Ta2N (ditantalum nitride) in P-31m, oxygen interstitial, under 1 bar each of H2O and H2, if no compound forms by PBEsol on rescaled r²SCAN geometries (remark: not checked against measurements) -> log₁₀ solubility of O (O/host atomic ratio) at 100 °C -11.5, log₁₀ solubility of O (O/host atomic ratio) at 400 °C -7.6, log₁₀ solubility of O (O/host atomic ratio) at 800 °C -5.6